Calculated properties

r2SCAN+rVV10 gives the etch step H(g) → H (on the site's neighbour Si), with the surface's Si-Si parted (the first reaction of H• near the Si-Si back bond of (*Si)2(*SiH)SiH; biaxially strained by -2%) on hydrogen-passivated Si(100)-2×1 surface with one hydrogen atom on each dimer atom (1.14 nm² cell) (remark: not checked against measurements) a reaction energy (from the separated reactants to the product) of -1.00 eV.

HISS predicts that an O dangling bond (backed by one Si) near the interface of SiO2 on Si(001) (model 3) (5.3 Å into the amorphous SiO2 from interface 1, total charge 0, reaction: O-H + H′2 → O-H′ + HH′) (remark: one path at one site in one model; the products have a lower arrangement; the same calculation in HSE06 missed its lab check) has a reverse barrier of 3.10 eV and a reaction energy (final less initial state) of -0.08 eV.

optB88-vdW//rev-vdW-DF2 predicts that CCCC on the mixed aluminum/ruthenium-terminated RuAl (110) surface (remark: the same calculation in rev-vdW-DF2 missed its lab check) has a formation energy (against CH4(g) and H2(g)) of 6.22 eV.

r2SCAN+rVV10 predicts that polar o-HfO2 with 3.12% of the cations replaced by Be and 1.56% of the O sites left vacant as compensation ((111) film at -2% biaxial strain, one quasi-random Hf31BeO63 cell, lowest unconstrained path found for polarization reversal in 32 formula units) has a volume per cation site (at the transition state) of 32.55 Å³ and a calculated band gap (at the transition state) of 4.07 eV.

r2SCAN molecular dynamics predicts that the recoil ejection of F from the surface of a-HfO2 with OH at 6.7 per nm², then fluorine-substituted (F for OH, 3.3 per nm²) (kick along the outward normal to the F atom, which has 2 F-Hf bonds to the surface and lies 1.93 Å below the highest atom, 1.19 nm² cell at 0 K, one trajectory after a recoil of 9.932 eV) (remark: the fragment may still share charge with the slab where its flight was stopped; a learned potential made the glass) has a magnetic moment within the F's atomic spheres (at 5.42 fs) of 0.00 μB, a magnetic moment within the F's atomic spheres (at 11.14 fs) of 0.00 μB, a magnetic moment within the F's atomic spheres (at 16.38 fs) of 0.00 μB, a magnetic moment within the F's atomic spheres (at 23.51 fs) of 0.00 μB, a magnetic moment within the F's atomic spheres (at 31.67 fs) of 0.00 μB and a magnetic moment within the F's atomic spheres (at 39.13 fs) of 0.00 μB.

HSE06 predicts that Ca on Zr's site next to Ti on Zr's site in monoclinic ZrO2 (P21/c) (charge -1, spin 1/2, about C1 symmetry, nucleus: O with 3 Zr at 2.05 to 2.18 Å, 2.76 Å from the atom with the most spin) (remark: this charge is never the stable one) has a principal ¹⁷O hyperfine value (smallest in size) of 0.39 MHz, a principal ¹⁷O hyperfine value (middle in size) of 0.45 MHz, a principal ¹⁷O hyperfine value (largest in size) of -8.50 MHz and a core-polarization part of the isotropic ¹⁷O hyperfine coupling of 2.31 MHz.

HSE06 ΔSCF on r2SCAN+rVV10 geometries predicts that a Ti atom (in Cl3Ti; bonded to 3 Cl, and to 2 O of the surface) of the adsorbed product of the step O-H* + TiCl4 → O-TiCl3* + HCl on hydroxylated wurtzite ZnO(10-10), with 3.0 terminal OH, 3.0 bridging OH and 3.0 H2O per nm² (coverage 0.75 per nm²) (remark: its lab check passed, but had no case like this; its calibration, in a metal, may not carry over; the product may have lower forms; less sure, as electrons probably drifted into a level that the hole pulls down; less sure for a transition metal in a compound) has a core-level Ti 2p3/2 binding energy (from the vacuum level of the adsorbate-free surface, calibrated to one measured line) of 461.97 eV.

optB88-vdW//rev-vdW-DF2 predicts that the reaction Ru(Me-amd)2(CO)2* + H* → Ru(Me-amd)(CO)2* + HMe-amd* on Ru(0001) (HMe-amd: N,N'-dimethylacetamidine, Me-amd: N,N'-dimethylacetamidinate) (remark: this method puts whole depositions too far uphill; a ligand is bound by another atom than usual) has a reaction energy (each species adsorbed separately) of -0.23 eV.

PW6B95-D3(BJ)//ωB97X-D3(BJ) predicts that the product complex for the gas-phase ligand-exchange reaction TiF4 + SnCl4 → TiClF3 + SnCl3F (singlet) (remark: not checked against measurements) has an enthalpy at 298 K relative to the separated reactants of 21.1 kJ/mol.

ωB97M-V/SMD//B3LYP-D4 predicts that the second intermediate in the aqueous cleavage of the Si-C bond of SiF3-CH2F (a cluster model of a low-k film, as made or after a plasma) by HF2⁻ (3 further explicit waters, etchant at 1 mol/L, associative path; at this point: adduct) has a Si-C Wiberg bond order (bond to the leaving group) of 0.67, an intrinsic atomic orbital charge on the central Si of 1.90 e and an intrinsic atomic orbital charge on the leaving C of -0.38 e.

DD-PBE0 on HSE06 geometries gives Si on Hf's site next to Ta on Hf's site in HfZrO4 (Pc) (polar orthorhombic phase, Hf and Zr in alternate (001) planes, charge 0, spin 1/2, about C1 symmetry, nucleus: Zr with 7 O at 2.06 to 2.26 Å, 3.35 Å from the atom with the most spin) (remark: this charge is never the stable one) a net spin on the atom (in its Voronoi cell) of 0.019 electrons.

HSE06 gives Ca in an interstitial position in hexagonal La2O3 (P-3m1) (in the lowest form on its migration path) (remark: not checked against measurements) a relaxation volume (charge +2, Fermi level at the valence band top) of 15.9 Å³ and a relaxation volume (charge +2, Fermi level at the conduction band bottom) of 17.5 Å³.

rev-vdW-DF2//r2SCAN+rVV10 predicts that NH2 adsorbed on fluorinated α-Al2O3(0001) with 5.1 terminal F and 5.1 bridging F per nm² (coverage 0.73 per nm², intact) (remark: not checked against measurements) has an adsorption energy (negative if bound) of -1.39 eV.

HSE06 gives a Rh-on-Si substitution in zincblende SiC (3C polytype, charge 0, spin 1/2, about C3v symmetry, nucleus: C with 4 Si at 1.88 to 1.89 Å, 4.76 Å from the atom with the most spin, mean of 3 alike) a principal ¹³C hyperfine value (smallest in size) of 10.9 MHz, a principal ¹³C hyperfine value (middle in size) of 10.9 MHz, a principal ¹³C hyperfine value (largest in size) of 15.8 MHz and a core-polarization part of the isotropic ¹³C hyperfine coupling of -1.46 MHz.

DD-r2SCAN gives the S–H complex (S_O–H_i) in low quartz (SiO2) (net spin 0 μB at charge +1 and 1 μB at charge 0, in a metastable form at charge 0) (remark: one charge is never the lowest (negative U)) a mass-weighted displacement ΔQ between the charge states (+1/0) of 2.47 amu^½ Å and a largest displacement of an atom between the charge states (+1/0) of 1.42 Å.

r2SCAN gives the C–vacancy complex (C_i–V_Ni) in Ni3Si (Pm-3m) a relaxation volume (216-site supercell) of 4.6 Å³, a distance from the defect atom to the nearest Ni atom of 1.78 Å, a distance from the C defect atom to the center of the vacant site of 1.57 Å and a Bader charge of the C defect atom of -0.72 e.

RPBE on rescaled r2SCAN geometries predicts that P trapped at a vacancy of Si in NbSi2 (P6222) (P next to 5 Nb and 7 Si) (remark: not checked against measurements) has a binding energy of interstitial P to the vacancy (positive if they attract, without zero-point energy) of 5.39 eV and a binding energy of interstitial P to the vacancy (positive if they attract, with zero-point energy from r2SCAN) of 5.40 eV.

r2SCAN predicts that an O atom (bonded to 3 Ga at 1.85 to 1.87 Å) in amorphous multicomponent oxide with In, Ga and Zn cations in a mole ratio of 1:4:1 (defect-free, quenched sample 3) (remark: such values missed their lab check; a learned potential made the glass) has a quadrupole coupling C_Q of ¹⁷O of 5.24 MHz and a field-gradient asymmetry η of 0.18.

LC-ωPBE-D3(BJ)/SMD//B3LYP-D4 gives the aqueous cleavage of the Si-N bond of Si(CH3)(NH2)2-NHSiH3 (a cluster model of SiCN) by HO2⁻ (keeping its O-O bond) (3 further explicit waters, etchant at 1 mol/L, associative path) (remark: this method missed its lab check; ωB97M-V's Si-N barriers are far below those from measured etch rates) a Gibbs energy barrier at 25 °C (largest rise from the reactants or any minimum reached first) of 65.9 kJ/mol and a log10 of the Eyring rate per bond in s⁻¹ (25 °C, 1 mol/L of etchant) of 1.2.

optB88-vdW on rev-vdW-DF2 geometries predicts that an ordered monolayer of the thiol C8H18S (R-SH → RS* + ½ H2, R = octyl) on unmodified aluminum (111) (remark: this kind of calculation missed its lab check) has a packing density with the lowest energy per molecule (out of 3.63, 4.15 and 4.84) of 3.63 molecules/nm².

r2SCAN gives an O atom (bonded to 1 In and 2 Ga; 3.68 Å from the defect) at an O vacancy (charge 0; the missing O was bonded to 3 In and 1 Ga; nearest metals Ga at 1.6 Å, In at 2.1 Å, In at 2.3 Å, In at 2.6 Å and In at 3.2 Å) in amorphous indium-gallium oxide (1:1 In:Ga) (remark: such values missed their lab check; a learned potential made the glass) a quadrupole coupling C_Q of ¹⁷O of 5.66 MHz and a field-gradient asymmetry η of 0.29.

HSE06 gives a Re-on-Li substitution in ferroelectric LiNbO3 (remark: a further charge may be stable) a highest stable charge of 6 e and a lowest stable charge of 0.00 e.

transition-state theory on r2SCAN+rVV10 gives a single adatom of W on Cu(111) with one quarter of its top-layer sites taken by Ga (remark: not checked against measurements; functionals disagree on its spin; the added element's arrangement is assumed; only a scale, as the barrier is under 3 kT) a rate per path of hopping in the easiest direction (250 °C) of 7.7e+10 s⁻¹ and a rate per path of hopping in the easiest direction (400 °C) of 1.4e+11 s⁻¹.

CCSD(T)//ωB97X-D3(BJ) gives gaseous TaCl3(NMe2) (name: trichloro(dimethylamido)tantalum) (remark: not checked against measurements; a ground state's spin is unsure) an adiabatic electron affinity of 1.16 eV and an anion vertical detachment energy of 1.72 eV.